Relaxed structures from a DFT study of an O vacancy near the interface of orthorhombic HfO2(100) on amorphous SiO2

They can include metastable forms and reference structures, such as a clean host or a free molecule. Learned potentials proposed many of the starting structures, and made any amorphous part.

A periodic cell (Hf100O347Si74, charge +1, net moment 1 μB), relaxed in HSE06:
521
Lattice="11.312 11.2991 0 -11.2096 11.2991 0 0 0 25.829" pbc="T T T"
O -1.586 7.966 0.015
O -2.613 17.182 0.004
O -1.564 19.272 0.033
O -0.022 21.521 0.014
O 2.926 6.001 0.122
O -0.07 10.201 0.08
O -4.464 12.351 0.104
O 6.762 12.397 0.148
O -6.336 7.634 0.201
O 4.993 7.625 0.248
O -4.021 8.826 0.23
O 2.91 17.303 0.158
O 0.399 6.783 0.287
O 7.279 8.86 0.33
O -1.914 13.189 0.288
O 9.33 13.206 0.252
O 0.382 18.054 0.343
O -8.795 10.931 0.393
O 2.483 10.909 0.375
O 4.916 15.448 0.422
O -6.286 15.457 0.386
Hf -2.167 4.125 0.936
Hf -8.806 13.139 0.944
Hf 2.464 13.131 0.938
Hf -2.133 15.398 0.947
Hf 1.129 4.98 0.962
Hf 1.138 16.244 0.954
Hf -7.708 9.299 1.091
Hf 3.586 9.273 1.061
Hf 0.002 8.548 1.222
Hf -4.445 10.668 1.238
Hf 0.051 19.881 1.187
Hf 4.639 5.851 1.308
Hf 6.813 10.709 1.258
Hf -5.313 14.079 1.315
Hf 4.666 17.176 1.284
Hf -3.063 7.372 1.383
Hf -0.777 11.895 1.438
Hf 10.477 11.915 1.416
Hf 5.936 14.1 1.354
Hf -2.996 18.676 1.441
O -2.498 10.699 1.744
O -0.378 3.714 1.836
O 8.761 10.725 1.758
O -6.978 12.919 1.78
O 4.279 12.905 1.785
O -0.344 14.993 1.845
O -4.707 6.186 1.864
O 1.886 8.436 1.869
O -4.643 17.499 1.901
O 1.908 19.73 1.901
O 0.939 1.095 2.436
O 2.017 3.384 2.433
O -5.951 10.06 2.378
O 5.321 10.053 2.389
O -3.552 14.623 2.398
O 7.728 14.627 2.409
O 2.068 14.69 2.423
O 1 12.389 2.452
O -2.404 5.593 2.561
O 3.159 5.564 2.616
O -7.106 7.879 2.637
O -1.393 7.905 2.558
O 4.166 7.867 2.648
O -2.345 16.881 2.591
O -1.3 19.206 2.57
O -0.266 10.185 2.689
O -4.737 12.31 2.696
O 6.515 12.321 2.724
O 3.27 16.866 2.661
O -0.212 21.497 2.658
O 0.704 6.162 2.923
O 7.497 8.633 3.022
O -3.791 8.65 2.96
O -8.239 10.69 3.017
O 3.022 10.69 3.039
O -5.934 15.342 2.986
O 5.347 15.297 3.034
O 0.779 17.406 2.954
O -1.492 1.635 3.093
O -1.441 12.922 3.108
Hf 0.256 2.84 3.599
Hf -4.228 5.096 3.632
Hf 2.421 7.308 3.603
Hf -6.609 11.818 3.586
Hf 4.64 11.814 3.599
Hf 0.314 14.136 3.608
Hf -4.177 16.4 3.642
Hf 2.467 18.593 3.609
Hf -2.029 9.658 3.707
Hf 9.246 9.667 3.712
Hf -5.626 8.558 3.949
Hf 3.416 4.062 3.995
Hf -1.002 6.283 4.011
Hf 5.64 8.561 3.963
Hf -9.998 10.837 3.967
Hf 1.264 10.839 3.981
Hf -3.29 13.104 4.005
Hf 7.974 13.112 4.011
Hf 3.474 15.356 4.013
Hf -0.936 17.575 4.02
O -0.955 4.231 4.514
O -5.453 6.504 4.474
O 5.807 6.505 4.487
O 1.25 8.753 4.496
O -3.195 11.061 4.521
O 8.075 11.065 4.531
O -7.716 13.273 4.451
O 3.539 13.266 4.468
O -0.902 15.518 4.526
O 1.302 20.053 4.502
O 0.513 1.287 5.006
O -1.733 8.077 5.045
O -6.213 10.319 4.999
O 5.05 10.323 5.014
O 0.559 12.587 5.023
O -3.939 14.853 5.037
O 7.327 14.86 5.045
O 2.744 5.809 5.091
O 2.791 17.103 5.113
O -1.677 19.379 5.054
O 1.671 3.543 5.205
O -2.828 5.81 5.195
O -7.333 8.052 5.235
O 3.928 8.059 5.243
O 1.724 14.836 5.216
O -2.773 17.105 5.207
O -0.532 21.644 5.243
O -0.591 10.34 5.254
O -5.059 12.598 5.29
O 6.211 12.601 5.313
O 0.173 6.518 5.716
O -4.335 8.798 5.667
O 6.917 8.8 5.69
O -8.804 11.053 5.707
O 2.45 11.053 5.727
O 9.185 13.331 5.745
O -6.553 15.556 5.702
O 4.707 15.553 5.719
O 0.226 17.815 5.729
O -2.089 13.321 5.75
Hf -2.198 4.076 6.276
Hf 4.549 6.326 6.26
Hf 0.067 8.602 6.253
Hf -4.443 10.855 6.256
Hf 6.82 10.857 6.268
Hf -8.92 13.096 6.252
Hf 2.338 13.093 6.269
Hf -2.146 15.368 6.278
Hf 4.601 17.622 6.261
Hf 0.121 19.902 6.253
Hf 1.35 5.118 6.641
Hf -3.183 7.401 6.581
Hf -7.631 9.641 6.591
Hf 3.631 9.644 6.605
Hf -0.896 11.929 6.6
Hf 10.369 11.934 6.594
Hf -5.385 14.171 6.641
Hf -3.128 18.703 6.583
Hf 5.878 14.169 6.654
Hf 1.404 16.413 6.651
O -4.87 6.21 7.109
O 1.904 8.528 7.128
O -4.821 17.518 7.111
O 1.96 19.823 7.128
O -0.371 3.97 7.162
O -2.631 10.794 7.16
O 8.636 10.802 7.164
O -7.106 13.046 7.172
O 4.151 13.047 7.19
O -0.323 15.264 7.17
O 0.823 1.143 7.576
O -1.407 7.937 7.625
O -5.878 10.207 7.623
O 5.38 10.215 7.638
O 0.87 12.442 7.598
O -1.353 19.237 7.632
O 3.132 5.651 7.671
O -3.616 14.733 7.697
O 7.65 14.732 7.701
O 3.189 16.944 7.679
O -2.523 5.67 7.816
O -7.005 7.947 7.836
O 4.253 7.953 7.845
O -0.273 10.181 7.807
O -2.474 16.969 7.822
O -0.216 21.479 7.795
O 1.972 3.387 7.911
O -4.723 12.46 7.934
O 2.02 14.684 7.928
O 6.535 12.463 7.957
O 0.758 6.248 8.334
O -3.771 8.533 8.32
O 7.494 8.541 8.329
O 0.81 17.543 8.342
O -1.529 1.749 8.414
O -8.201 10.785 8.353
O 3.054 10.782 8.374
O -1.483 13.048 8.414
O 5.28 15.24 8.426
O -5.984 15.252 8.407
Hf 0.171 2.88 8.923
Hf -4.348 5.197 8.892
Hf 2.483 7.412 8.858
Hf -2.081 9.704 8.856
Hf 9.184 9.711 8.854
Hf -6.5 11.942 8.921
Hf 4.755 11.945 8.943
Hf 0.219 14.172 8.93
Hf -4.305 16.504 8.884
Hf 2.543 18.697 8.854
Hf -10.046 10.791 9.126
Hf 1.205 10.796 9.147
Hf -1.098 6.399 9.164
Hf -1.049 17.701 9.162
Hf 3.399 4.036 9.324
Hf -5.589 8.67 9.267
Hf 5.672 8.681 9.272
Hf -3.325 13.219 9.319
Hf 7.941 13.222 9.331
Hf 3.458 15.316 9.341
O 1.261 20.039 9.642
O -5.596 6.575 9.68
O 5.671 6.589 9.682
O 1.199 8.744 9.651
O -0.992 4.336 9.817
O -0.942 15.634 9.819
O -3.038 11.222 9.936
O 8.232 11.225 9.942
O 3.54 13.248 9.989
O -7.698 13.262 9.962
O 0.622 1.225 10.088
O 0.641 12.529 10.124
O 2.713 5.828 10.238
O -1.714 8.138 10.211
O -6.125 10.434 10.21
O 5.146 10.443 10.227
O 2.761 17.111 10.242
O -1.654 19.443 10.215
O -0.614 10.346 10.341
O -0.549 21.647 10.327
O -2.891 5.951 10.375
O -3.951 15.008 10.384
O 7.317 15.003 10.394
O -2.84 17.259 10.38
O -7.401 8.166 10.513
O 3.858 8.183 10.519
O 1.596 3.542 10.613
O -5.069 12.755 10.579
O 6.201 12.76 10.609
O 1.637 14.831 10.634
O -4.302 8.924 10.941
O -0.006 6.55 10.999
O 6.966 8.93 10.952
O -6.591 15.609 11.028
O 0.04 17.843 11.002
O -2.151 2.21 11.133
O -8.997 10.826 11.1
O 2.229 10.832 11.111
O -2.12 13.51 11.13
O 4.669 15.586 11.051
Hf 4.432 6.4 11.418
Hf 0.1 8.64 11.417
Hf 4.481 17.677 11.42
Hf 0.17 19.937 11.397
Hf -2.26 4.264 11.475
Hf -9.048 12.863 11.481
Hf 2.179 12.868 11.515
Hf -2.209 15.563 11.46
Hf -4.569 10.931 11.625
Hf 6.706 10.937 11.643
Hf 10.007 11.727 11.644
Hf -1.281 11.72 11.66
Hf 1.225 5.276 11.848
Hf -3.079 7.531 11.813
Hf 1.264 16.557 11.842
Hf -3.014 18.85 11.813
O -4.915 6.328 12.143
Hf -5.342 14.348 12.054
Hf 5.923 14.341 12.1
O 6.353 6.359 12.151
O 1.788 8.229 12.291
Hf -7.936 9.457 12.271
Hf 3.307 9.487 12.286
O 1.849 19.502 12.278
O -0.447 4.001 12.507
O -0.419 15.291 12.511
O 0.295 1.507 12.591
O -2.85 11.061 12.559
O 8.447 11.055 12.555
O 0.281 12.789 12.664
O 2.99 5.846 12.815
O 3.042 17.08 12.818
O -1.415 8.15 12.856
O -0.347 10.29 12.916
O 3.496 12.317 12.935
O -7.76 12.361 12.945
O -1.345 19.478 12.86
O -0.22 21.603 12.889
O -2.516 5.784 12.966
O -6.129 10.377 13.025
O 5.143 10.36 13.033
O -2.46 17.1 12.968
O -6.67 7.713 13.141
O -5.147 12.577 13.085
O 6.117 12.558 13.112
O 4.589 7.742 13.15
O -3.782 15.097 13.185
O 7.488 15.086 13.207
O 1.897 3.323 13.277
O 1.896 14.565 13.308
Si 0.292 2.891 13.402
O -4.009 8.244 13.515
O 7.273 8.259 13.536
Si 0.279 14.187 13.451
Si -5.189 7.198 13.55
Si 6.069 7.238 13.551
O 4.553 14.693 13.586
O -6.659 14.779 13.556
Si -6.447 11.829 13.731
Si 4.809 11.806 13.741
O 0.794 5.879 13.768
O 0.838 17.138 13.772
Si -1 9.251 13.992
Si -0.878 20.585 13.968
Si -3.472 5.133 14.126
O -8.552 9.844 14.149
O 2.672 9.898 14.149
Si -3.471 16.454 14.068
Si 2.264 6.194 14.309
Si 2.322 17.401 14.306
Si 3.185 3.59 14.362
Si 3.188 14.786 14.398
O -4.803 5.988 14.601
O -4.769 17.31 14.598
O 0.27 8.743 14.83
O 0.358 20.011 14.823
O -0.265 2.678 14.853
O -0.337 14.092 14.911
O -2.144 9.54 15.102
O 9.196 9.649 15.067
O 2.918 4.97 15.154
O 2.493 7.511 15.205
Si 1.832 9.003 15.177
O 2.925 16.172 15.176
O 2.589 18.719 15.172
Si 1.943 20.207 15.153
O 4.764 11.932 15.369
O -6.455 11.98 15.361
O -2.582 16.273 15.44
O -2.592 4.953 15.467
O 2.867 13.641 15.507
O -8.267 13.759 15.498
O -10.787 11.596 15.953
O -2.234 12.575 16.02
O 0.222 11.814 16.095
Si -0.717 13.11 16.132
Si -0.215 1.756 16.172
Si 4.115 13.065 16.35
Si -7.027 13.167 16.33
O -1.855 18.692 16.431
O -1.796 7.308 16.465
O -5.944 14.4 16.49
O 5.088 14.363 16.532
Si -1.706 17.133 16.457
Si -2.112 8.891 16.599
O 1.714 9.731 16.65
O 9.556 12.819 16.588
Si -2.021 20.328 16.559
Si -1.895 5.719 16.722
O -0.217 16.532 16.706
O 1.876 20.804 16.682
O -0.495 4.983 17.069
Si 0.658 21.764 17.125
Si 0.438 10.592 17.159
Si -3.301 12.541 17.242
O 0.57 2.615 17.288
O 7.526 14.274 17.324
O -3.541 9.104 17.401
O 7.79 9.224 17.369
O -0.896 9.665 17.358
O -0.76 20.963 17.351
O -0.633 14.039 17.487
O -3.561 14.124 17.552
Si -5.009 14.803 17.74
Si 6.065 14.776 17.744
O -7.468 12.767 17.845
O 3.694 12.605 17.854
Si 8.745 13.392 17.856
Si -0.559 15.554 17.962
O -4.701 16.384 18.003
Si -0.203 3.77 18.115
O -2.688 5.494 18.095
O 6.093 16.351 18.127
O -2.096 16.467 18.087
O -10.365 11.286 18.489
O 0.626 11.431 18.536
O -2.63 11.895 18.56
O -1.544 3.037 18.693
O 8.168 12.142 18.688
Si -4.295 8.828 18.84
Si 7.304 8.777 18.864
Si -3.991 5.729 18.976
O 5.596 13.93 19.04
Si -3.526 16.945 18.966
O -3.393 18.53 19.014
O -5.916 8.943 19.086
O -5.655 14.16 19.059
O -4.037 7.302 19.234
O 5.719 8.763 19.223
O 0.694 4.25 19.342
Si 4.3 13.014 19.319
Si -6.928 13.199 19.326
O 0.232 15.68 19.315
O 1.285 6.825 19.615
O 1.152 18.115 19.664
O 1.169 9.443 19.887
O 8.027 9.782 19.9
O -3.666 9.872 19.903
Si 0.365 10.81 20.002
Si -2.638 11.107 19.971
Si 8.549 11.312 20.012
O 0.542 20.627 20.023
Si 0.432 22.224 19.978
O 4.751 11.68 20.085
O -6.437 11.874 20.081
O 10.127 11.346 20.216
Si 1.195 5.38 20.344
O -8.27 8.563 20.317
O -1.187 10.516 20.272
O -3.873 5.008 20.407
O 3.352 8.252 20.43
O 3.349 13.799 20.384
O -7.862 13.984 20.397
O -3.577 16.31 20.424
Si 1.006 16.661 20.354
Si 1.747 8.104 20.497
Si -6.671 8.68 20.518
Si 1.495 19.455 20.519
Si 4.912 8.548 20.635
O 2.465 16.15 20.718
O 2.684 5.101 20.886
O -10.024 11.67 21.102
O -3.004 12.155 21.131
O 4.988 15.708 21.094
O 0.873 11.772 21.176
O -6.051 15.695 21.209
O -6.125 7.372 21.3
O 7.905 12.064 21.258
Si 3.525 15.119 21.339
Si 3.635 3.935 21.425
O 5.575 7.294 21.399
O 0.239 5.492 21.648
O -6.332 9.842 21.585
Si -6.46 11.431 21.643
Si 6.494 15.869 21.636
O 5.116 9.772 21.672
Si 4.695 11.321 21.67
Si -4.527 15.838 21.683
O 0.143 16.762 21.709
O 1.062 7.946 21.964
O 1.033 19.19 22.047
O -3.928 14.425 22.122
O 7.062 14.467 22.171
O 3.229 11.523 22.253
Si -3.815 12.839 22.325
O -7.808 11.83 22.386
O -5.257 12.142 22.443
Si 7.167 12.886 22.4
Si 1.698 11.892 22.545
Si -9.396 11.967 22.546
O 5.693 12.243 22.541
O -4.871 5.695 22.802
Si 0.508 6.637 22.772
Si 0.445 17.898 22.838
Si -5.855 6.985 22.853
O -4.542 16.901 22.907
O 3.427 3.697 23.017
Si 5.67 6.89 22.964
O 3.361 14.969 22.95
O 1.461 2.142 23.116
O 1.468 13.375 23.137
O 4.228 6.638 23.632
O -9.921 10.889 23.645
O 4.075 17.998 23.615
O -0.834 6.775 23.653
O -5.122 8.18 23.696
O 1.207 10.833 23.674
O -3.019 12.665 23.729
O 8.065 12.718 23.738
O -0.904 18.062 23.689
O 1.72 6.274 23.757
O 6.347 8.102 23.813
O 1.625 17.52 23.847
Si 2.557 2.866 24.115
Si 2.564 14.131 24.1
Si 2.93 6.942 24.608
Si 2.838 18.256 24.654
O 3.394 13.047 24.933
O -7.859 13.059 24.958
O 2.775 8.469 25.103
Si -1.071 6.438 25.238
Si -5.401 8.658 25.2
Si -10.085 11.066 25.227
Si -3.262 13.19 25.218
Si 7.947 13.237 25.238
O 2.671 19.777 25.161
Si 5.939 8.645 25.262
Si 1.16 11.04 25.255
Si -1.077 17.725 25.28
O 1.894 3.583 25.471
O -0.59 4.801 25.509
O 1.918 14.858 25.458
O -0.579 16.078 25.505
O -6.062 10.082 25.596
O 5.252 10.075 25.587
O -3.759 14.688 25.568
O 7.473 14.734 25.609
O 0.603 1.231 25.736
O -2.63 5.889 25.778
O 0.655 12.509 25.76
